{"formula": "the gas-phase ion-pair formation e⁻ + C7F8 → C6F5⁻ + CF3⁺ + e⁻", "case": "parent molecule: octafluorotoluene", "xc": "ωB97M-V//ωB97X-D3(BJ)", "remark": "not checked against measurements", "thermodynamic threshold energy at 0 K [eV]": 10.39}
{"formula": "gaseous tris(tert-butyl)gallium (Ga(tBu)3)", "case": "Ga atom (bonded to 3 C), gas phase, single molecule", "xc": "PBEsol ΔSCF on r²SCAN+rVV10 geometries", "remark": "its lab check passed, but lacked some of these elements; its calibration, in a metal, may not carry over", "Ga 2p3/2 binding energy (referenced to the vacuum level, calibrated to one measured line) [eV]": 1122.38}
{"formula": "Si(111) with one H on each top Si atom", "case": "etch step (*Si)SiHF2 + HF(g) + H2O(g) → *SiH + H2O(g) + SiHF3(g) (HF breaking the last Si-Si back bond, with H2O as the proton's relay), surface area of 1.15 nm² per cell", "xc": "r²SCAN+rVV10", "ZPE(TS) − ZPE(adsorbed state) [eV]": 0.01, "difference in zero-point vibrational energy between the transition state and the separated reactants [eV]": 0.18, "zero-point correction to the co-adsorption energy of both molecules before reaction [eV]": 0.17, "zero-point energy correction to the reaction energy, from separated reactants to separated products [eV]": 0.02}
{"formula": "the gas-phase protolysis GaF3 + HCl → GaClF2 + HF", "xc": "r²SCAN-D4//ωB97X-D3(BJ)", "enthalpy of reaction at 298 K [kJ/mol]": -31.4}
{"formula": "clean Ru(0001)", "case": "C atom (in C14H16Ru; bonded to 2 C and Ru, and to Ru of the surface) of reacted Ru(EtCp)2 (split into C14H16Ru (on Ru) and 2 × H (on Ru)), surface coverage 0.99 nm⁻²", "xc": "r²SCAN ΔSCF on r²SCAN+rVV10 geometries", "remark": "its lab check passed, but had no case like this; other products may be lower", "binding energy Eb of the carbon 1s level with respect to the Fermi energy after calibration to one experimental line [eV]": 284.12}
{"formula": "gas-phase dissociative electron attachment e⁻ + Cr(acac)3 → Cr(acac)2 + acac⁻", "case": "acac: acetylacetonato", "xc": "PBE0-D3(BJ)//ωB97X-D3(BJ)", "remark": "not checked against measurements", "thermodynamic threshold energy at 0 K [eV]": 0.51}
{"formula": "the reaction Mo(NH2)(OH)* → Mo(H2O)(NH)* on Mo/N-terminated β-Mo2N(001)", "xc": "harmonic transition-state theory on rev-vdW-DF2", "remark": "this method missed its lab check on barriers; the program warned about an electronic state", "log10 of the forward rate coefficient in s⁻¹ at 200 °C": -6.8, "log10 of the forward rate coefficient in s⁻¹ at 300 °C": -3.2, "log10 of the forward rate coefficient in s⁻¹ at 400 °C": -0.7}
{"formula": "Ti(NH2)Cl2 adsorbed on N/Ti-terminated TiN(100)", "xc": "rev-vdW-DF2", "Bader net charge Q_ads [e]": -0.27, "ΔΦ upon adsorption (1 adsorbate per 1.07 nm²) [eV]": 0.34, "highest harmonic wavenumber of the adsorbate [cm⁻¹]": 3433}
{"formula": "reaction Rh(cod)(Cp)* + O* → Rh(cyclo[CCH2CH2CHCHCH2CH2CH])(Cp)* + OH* on Rh(211)", "case": "cod: 1,5-cyclooctadiene", "xc": "optB88-vdW//rev-vdW-DF2", "remark": "the same calculation in rev-vdW-DF2 missed its lab check", "Ea relative to separately adsorbed reactants [eV]": 0.73}
{"formula": "gas-phase reaction InMe2(NEt2) → InHMe2 + EtN=CHMe", "xc": "PBE0-D3(BJ)", "remark": "not checked against measurements", "one-step enthalpic barrier at 298 K [kJ/mol]": 119.9, "molar entropy of activation for one step at 298 K and 1 bar [J/(mol K)]": -15}
{"formula": "amorphous In-Ga-Zn oxide (In:Ga:Zn = 3:1:1)", "case": "In atom (neighbours O at 2.08, 2.11, 2.13 and 2.16 Å; nearest metal Zn at 3.13 Å; 2.22 Å from the defect) with the most spin in its sphere at an O vacancy (charge +1; the missing O was bonded to 3 In and 1 Ga; nearest metals Ga at 1.7 Å, In at 2.2 Å, In at 2.5 Å, In at 2.9 Å and In at 3.4 Å)", "xc": "HSE06 on r²SCAN geometries", "remark": "not checked against measurements; a learned potential made the glass; this method's Ga and In couplings were 30 to 70% too small in two measured radicals; the isotropic part lacks core polarization; this form is never the stable one in HSE06", "A_iso(¹¹⁵In) [MHz]": 2033, "smallest-magnitude principal value of the ¹¹⁵In hyperfine tensor [MHz]": 1963, "¹¹⁵In HFCC (intermediate-magnitude principal component) [MHz]": 1968, "principal hyperfine parameter Aii of ¹¹⁵In (largest in magnitude) [MHz]": 2167}
{"formula": "gaseous TiCl4(OH2)⁻", "case": "doublet, anion of: aquatetrachlorotitanium", "xc": "ωB97X-D3(BJ)", "maximum Hirshfeld Nα − Nβ on one Cl atom": 0.04, "Hirshfeld spin population on the aqua ligand": 0.01}